hexagonal Sr(SH)Br (P6₃mc) | r²SCAN+rVV10 | electron mass (in the ab plane) 0.78 m_e | electron mass (along c) 0.52 m_e